Q: What does DFT-r2SCAN give for Zr2AlGe3 in Amm2, No. 38?
A: The calculated energy gap is 0.00 eV.

Q: What does DFT-HSE06 give for Na3BeAlSi2O8 in P21212, No. 18?
A: The calculated energy gap is 6.22 eV.

Task: estimate the DFT-r2SCAN result for Li6IrO6 in R-3.
Answer: calculated energy gap 1.06 eV

Task: estimate the DFT-HSE06 result for CsSiH5 in Imma.
Answer: calculated energy gap 3.12 eV

In the lab, Ga0.25Al0.75As (alloy, F-43m) shows a band gap of 2.0 eV (300 K, indirect, Schottky barrier photoresponse).
Task: estimate the GW (G₀W₀@r2SCAN) result for ordered Ga0.25Al0.75As in P-43m, No. 215.
Answer: calculated energy gap 2.17 eV

Task: estimate the DFT-HSE06 result for InGaSiF6 in P3m1, No. 156.
Answer: calculated energy gap 5.24 eV

Q: What does DFT-r2SCAN give for YCoS3 in Pnma, No. 62?
A: The calculated energy gap is 0.41 eV.

As measured, ZrS (NaCl type, Fm-3m) has a band gap of 0 eV (a metal, no gap).
Task: estimate the DFT-HSE06 result for WC-type zirconium monosulfide in P-6m2, No. 187.
Answer: calculated energy gap 0.00 eV